Calculated properties

zirconium dibromide (ZrBr2) (R3m, rhombohedral) | r2SCAN+rVV10 | mass per unit volume 5.59 g/cm^3 | energy above the convex hull of competing phases -64 meV/atom | E_coh per atom 4.50 eV/atom [experiment: ZrBr2 (phase not stated): density 5 g/cm³]